Calculated properties

According to r²SCAN+rVV10, TlAgTiTe3 in P21/m has a formation energy from the elements of -0.53 eV atom⁻¹. According to the study of a defect (r²SCAN, against HSE06's band edges), Rh_Ge in BeGe2N4Zn in #82 has a defect formation energy (DFE) with E_F at the center of the band gap, under defect-favoring growth conditions of 5.94 eV and a mid-gap defect formation energy minimised over sites and allowed chemical potentials of 5.94 eV. According to r2SCAN meta-GGA, the (310) surface of Sc3HfTa2N6 in Cmcm has an E_surf of 2.06 J/m2. At the DFT-LDA level, HfZrN2 in R-3m shows a density ρ of 10.87 g/cm^3, a formation energy ΔE_cp relative to the most competing phases of 25 meV/atom and a DOS at the Fermi level of 0.31 per eV per atom.